DFT results

Task: estimate the r2SCAN+rVV10 result for CsCl-type YAg(110) deposited on cubic C(110) (remark: this method failed a lab check: work of separation).
Answer: work of separation W_sep 3.34 J/m²

Q: What does r2SCAN+rVV10 give for Pa-3 PtP2(100) on P-43m Cu3NbS4(100)?
A: The work of separation W_sep is 0.71 J/m² and the interface dipole potential is 0.00 eV.

Task: estimate the r2SCAN+rVV10 result for Fd-3m PrMg2(110) on I-42d SiO2(100) (remark: this method failed a lab check: work of separation).
Answer: work of separation W_sep 1.63 J/m²

Task: estimate the r2SCAN+rVV10 result for sulvanite-type Cu3VSe4(110) deposited on tetragonal Ga2AsP(112) [zincblende (110)].
Answer: work of separation W_sep 0.76 J/m² and interface dipole potential 1.28 eV